First-principles data

Calculations on CuAu-ordered GaAlN2 with LAK yield a volume of 11.1 Å³/atom.